DFT-r2SCAN run on ε′-Mg54Ag17 finished: D(EF) = 0.32 per eV per atom
r²SCAN+rVV10 run on orthorhombic BaRhS2 (Cmcm, no. 63) finished: D(EF) = 0.46 per eV per atom
DFT-r2SCAN run on rhombohedral GaTi3VSe8 (R3m, no. 160) finished: D(EF) = 0.19 per eV per atom
DFT-r2SCAN run on Cs6Au2O (P21/c) finished: D(EF) = 0.61 per eV per atom
DFT-r2SCAN run on tetragonal NaCe4S5 (I4/m, no. 87) finished: D(EF) = 0.56 per eV per atom
DFT-r2SCAN run on orthorhombic Pt2RhAl (Fmmm, no. 69) finished: D(EF) = 0.58 per eV per atom
DFT-r2SCAN run on tetragonal YTi4Rh5 (P4/mmm, no. 123) finished: D(EF) = 0.79 per eV per atom
DFT-r2SCAN run on tetragonal Ti2SiP3 (P-4m2, no. 115) finished: D(EF) = 0.26 per eV per atom
DFT-r2SCAN run on tetragonal La2Co4GeSi3 (P4mm, no. 99) finished: D(EF) = 0.59 per eV per atom
DFT-r2SCAN run on tetragonal SrRhIrAs2 (I-4m2, no. 119) finished: D(EF) = 0.41 per eV per atom
r²SCAN+rVV10 run on orthorhombic CsCeSeF2 (Cmcm, no. 63) finished: D(EF) = 0.19 per eV per atom
DFT-r2SCAN run on tetragonal Sr2Rh5InB2 (P4/mbm, no. 127) finished: D(EF) = 0.36 per eV per atom
DFT-r2SCAN run on orthorhombic TiIrAu (Cmcm, no. 63) finished: D(EF) = 0.37 per eV per atom
DFT-r2SCAN run on monoclinic Zr2CoSi2 (C2/m, no. 12) finished: D(EF) = 0.37 per eV per atom
DFT-r2SCAN run on Ti5CN4 (Immm) finished: D(EF) = 0.37 per eV per atom
DFT-r2SCAN run on hexagonal Ba2Mg12Pt7 (P-6, no. 174) finished: D(EF) = 0.32 per eV per atom
DFT-r2SCAN run on monoclinic Ba3Pd2Sn4 (C2/m, no. 12) finished: D(EF) = 0.51 per eV per atom
DFT-r2SCAN run on orthorhombic Sc5TaRu6 (Cmmm, no. 65) finished: D(EF) = 0.57 per eV per atom
DFT-r2SCAN run on tetragonal Fe3NiRh12 (P4/mmm, no. 123) finished: D(EF) = 0.92 per eV per atom
DFT-r2SCAN run on tetragonal Cr3FeRh4 (I4/mmm, no. 139) finished: D(EF) = 0.94 per eV per atom
DFT-r2SCAN run on Ti8Ta (I4/mmm) finished: D(EF) = 1.47 per eV per atom
DFT-r2SCAN run on Zr12PdZn3 (P4/mmm) finished: D(EF) = 0.95 per eV per atom
DFT-r2SCAN run on cubic UNi2Sn finished: D(EF) = 1.26 per eV per atom
r²SCAN+rVV10 run on orthorhombic CsCoAmSe3 (Cmcm, no. 63) finished: D(EF) = 0.41 per eV per atom